First-principles data

Calculations on In2S3Si (#2) with r2SCAN+rVV10 yield a m_dh* of 1.4 mₑ, a valence-band effective DOS at room temperature of 4.3e+19 cm⁻³ and an energy separation between the two highest valence bands of 0.39 eV.
With r2SCAN+U, we obtain for K2NiNp3O12 (P-1) an E_VBM − E_VBM(opposite spin) of 0.01 eV and a conduction band edge splitting ΔE_c between spin channels of 0.02 eV.
Calculations on LaMgRh2 (P4/mmm) with r2SCAN yield a bulk elastic modulus of 104 GPa.
Calculations on CaCuGa (#44) with r2SCAN yield a theoretical bandgap energy of 0.0 eV.